Simulation summary

ordered In₀.₅Al₀.₅N (P3m1), -1% biaxial strain in the (0001) plane
functional: PET-OMat-S (machine-learned potential)
lowest ω_opt(Γ) (< 0 if imaginary): 144.7 cm-1

alpha-Ti (P63/mmc), -1.6% biaxial strain in the (0001) plane
functional: GFN1-xTB (tight binding)
lowest ω_opt(Γ) (< 0 if imaginary): 149.3 cm-1